WC run on ZrMoGeSi3 in Amm2 finished: V/N = 15.2 Å^3/atom
DFT (PBEsol) run on ScTe in No. 225 finished: bulk modulus B_0 = 72 GPa